DFT results

We ran r2SCAN+rVV10 on the reaction FC6H4NH2 → C6H5FN* + H* (by C-H scission) on bare Mo(110) slab (1.12 nm² surface unit cell) and found that its Bader charge of the reacting Mo atom at the transition state is 0.30 e, its Bader charge of the reacting C atom at the transition state is -0.41 e and its Bader charge of the reacting H atom at the transition state is -0.14 e.
We ran optB88-vdW//rev-vdW-DF2 on *CH₃CO → *CH₂CO + *H on Ir(111) predosed with zinc to 15.5 atoms nm⁻² (1.03 nm² surface supercell) (remark: not checked against measurements) and found that its reaction energy (each species adsorbed separately) is 1.15 eV.
When TaCl₅ on hydroxyl-covered monoclinic HfO₂ (1̄11) with μ1-OH, bridging OH and H₂O densities of 2.3, 2.3 and 2.3 nm⁻², respectively (intact molecule, surface coverage 0.76 nm^-2) is calculated with r2SCAN+rVV10 (remark: a bond of the surface opens), the shortest bond from adsorbate Cl to surface Hf is 2.68 Å, the shortest bond from adsorbate Ta to surface O is 1.86 Å, the shortest hydrogen bond (O-H···Cl, from the surface's H to the acceptor) is 2.05 Å and the largest change in Ta-Cl bond length on adsorption is 0.247 Å.
When the reaction GeH4(g) → GeH3* + H* (dissociative adsorption) at the two atoms of one dimer (bare Si and bare Si) on clean Si0.75Ge0.25(001)-2×1 (2.41 nm² cell) is calculated with transition-state theory on rev-vdW-DF2//r2SCAN+rVV10 (remark: r2SCAN+rVV10 missed its lab check on barriers; one random arrangement of the alloy), the log10 of the rate constant of crossing the barrier in s⁻¹ (from the adsorbed state, 800 °C) is 10.2 and the log10 of the rate constant of crossing the barrier in s⁻¹ (from the adsorbed state, 1000 °C) is 10.5.
We ran rev-vdW-DF2 on the reaction Ti(CH3)* + H* → Ti* + CH4* on Si-terminated TiSi(210) (axes b < c < a) (remark: the saddle is only one stage's, and another may be higher; DFT didn't follow the whole path) and found that its Ti-C distance in the transition state (breaking bond) is 2.10 Å, its C-H distance in the transition state (forming bond) is 1.46 Å, its magnitude of the transition state's imaginary frequency (rigid slab) is 862 cm-1, its net Bader charge on the adsorbate in the transition state is 0.61 e and its zero-point correction to the forward barrier is -0.01 eV.
When an O atom (bonded to 4 In; 2.85 Å from the defect) at an O vacancy holding one H (charge -1; as H on metal; the missing O was bonded to 3 In and 1 Ga; nearest metals In at 2.0 Å, Ga at 2.1 Å, In at 2.5 Å, In at 3.3 Å and In at 3.6 Å) in amorphous ternary oxide containing indium and gallium in a mole ratio of 3 to 1 is calculated with r2SCAN (remark: not checked against measurements; a learned potential made the glass; it may ionize in a larger cell; metals trap two of the electrons, and in HSE06 such forms are almost never as stable as charge +1; includes a lasting rearrangement of the glass; without the cell's charged background, about 0.2 eV higher per unit of positive charge; with the core hole its sign may differ), the initial-state O 1s binding-energy shift (relative to its element's mean in the defect-free film) is -0.02 eV and the initial-state O 1s binding-energy shift (relative to the same atom without the defect) is -0.21 eV.
We ran HSE06-D3(BJ)//r2SCAN+rVV10 on the reaction O-H* + B2H6 → O-B2H5* + H2 (first ligand exchange) on α-cristobalite SiO₂(101) with single silanols (one OH per surface Si) at 4.9 per nm² (surface cell area 1.63 nm²) (remark: r2SCAN+rVV10 missed its lab check on barriers; a lower path may exist; other bonds change too) and found that its activation barrier (from the adsorbed state) is 0.96 eV, its transition-state energy (relative to the separated reactants) is 0.64 eV, its reverse barrier (from the adsorbed products) is 0.62 eV and its overall barrier (largest rise from any state to a later one, desorption included) is 0.96 eV.
When a C atom (in C4H12NSi; bonded to 3 H and Si; one of 2 alike) of the adsorbed product of the step SiMe2(NMe2)2 → SiMe2(NMe2)* + NMe2* on clean TiN(100) slab (coverage = 0.86/nm2) is calculated with PBEsol ΔSCF on r2SCAN+rVV10 geometries (remark: its lab check passed, but had no case like this; the product may have lower forms; the hole is probably overscreened in this small cell), the core-level C 1s binding energy (from the Fermi level, calibrated to one measured line) is 284.69 eV.